## hexagonal VWRuC (#187)
GGA-PBEsol results
ΔE_f: -0.2 eV/atom